Calculated properties

dissociative attachment process e + SiCl3(NCO) → Cl⁻ + SiCl2(NCO) in the gas phase / r2SCAN-D4//ωB97X-D3(BJ) (remark: not checked against measurements) / thermodynamic threshold energy at 0 K 1.04 eV
Br⁺ fragment ion production via e⁻ + CBr3I → CBr2I + Br⁺ + 2e⁻ in the gas phase / B2GP-PLYP-D3(BJ)//ωB97X-D3(BJ) (remark: this method's mean absolute error is over its lab check's limit) / thermodynamic threshold energy at 0 K 13.90 eV
the gas-phase dissociative ionization e⁻ + CH2F → CH2 + F⁺ + 2 e⁻ / CCSD(T)//ωB97X-D3(BJ) (remark: not checked against measurements) / thermodynamic threshold energy at 0 K 22.41 eV
Cl⁺ fragment ion production via e⁻ + RhCl(CO) → Rh(CO) + Cl⁺ + 2e⁻ in the gas phase / r2SCAN-D4//ωB97X-D3(BJ) (remark: not checked against measurements; a ground state's spin is unsure) / thermodynamic threshold energy at 0 K 16.56 eV
O⁺ fragment ion production via e⁻ + PO2Cl → POCl + O⁺ + 2e⁻ in the gas phase / PBE0-D3(BJ)//ωB97X-D3(BJ) (remark: not checked against measurements) / thermodynamic threshold energy at 0 K 18.66 eV
gas-phase dissociative electron attachment e⁻ + GaH(OMe)2 → Ga(OMe)2⁻ + H / CCSD(T)//ωB97X-D3(BJ) (remark: not checked against measurements) / thermodynamic threshold energy at 0 K 1.22 eV
the gas-phase ion-pair formation e⁻ + SnH3(OiPr) → SnH2(OiPr)⁺ + H⁻ + e⁻ / r2SCAN-D4//ωB97X-D3(BJ) (remark: not checked against measurements) / thermodynamic threshold energy at 0 K 9.51 eV
the gas-phase dissociative ionization e⁻ + GeCl2(NHMe2) → GeCl2 + HNMe2⁺ + 2 e⁻ / B2GP-PLYP-D3(BJ)//ωB97X-D3(BJ) (remark: not checked against measurements) / thermodynamic threshold energy at 0 K 9.38 eV
gas-phase dissociative electron attachment e⁻ + Ru(chd) → Ru⁻ + chd, chd: 1,3-cyclohexadiene / r2SCAN-D4//ωB97X-D3(BJ) (remark: not checked against measurements; an atom's spin-orbit lowering may be too small) / thermodynamic threshold energy at 0 K 1.61 eV
the gas-phase dissociative ionization e⁻ + AlCl(OH2) → Al(OH2)⁺ + Cl + 2 e⁻ / r2SCAN-D4//ωB97X-D3(BJ) (remark: not checked against measurements) / thermodynamic threshold energy at 0 K 10.37 eV
SiOI⁻ formation by electron attachment to gas-phase SiOI2 with loss of a neutral iodine atom / B2GP-PLYP-D3(BJ)//ωB97X-D3(BJ) (remark: not checked against measurements) / thermodynamic threshold energy at 0 K -0.56 eV
the gas-phase dissociative electron attachment e⁻ + Al(OiPr) → Al⁻ + OiPr / CCSD(T)//ωB97X-D3(BJ) (remark: not checked against measurements) / thermodynamic threshold energy at 0 K 4.73 eV
electron-induced heterolytic cleavage FeH2(CO)4 → FeH(CO)4⁺ + H⁻ in the gas phase / PBE0-D3(BJ)//ωB97X-D3(BJ) (remark: not checked against measurements; the double hybrid and the other functionals disagree) / thermodynamic threshold energy at 0 K 10.13 eV
gas-phase dissociative electron attachment e⁻ + GeH3Me → GeH2Me⁻ + H / r2SCAN-D4//ωB97X-D3(BJ) (remark: not checked against measurements) / thermodynamic threshold energy at 0 K 2.14 eV
the gas-phase dissociative ionization e⁻ + PH(CF3) → PH + CF3⁺ + 2 e⁻ / ωB97M-V//ωB97X-D3(BJ) (remark: not checked against measurements) / thermodynamic threshold energy at 0 K 11.85 eV
NbO⁺ + OH + 2e⁻ channel in electron ionization of gas-phase NbO(OH) / CCSD(T)//ωB97X-D3(BJ) (remark: not checked against measurements; some of this molecule's thresholds have a large triples correction) / thermodynamic threshold energy at 0 K 11.85 eV